Q: What does PBEsol give for LaMoN3 (space group Cmcm)?
A: The lowest zone-centre optic mode frequency (negative when imaginary) is 79.46 cm⁻¹.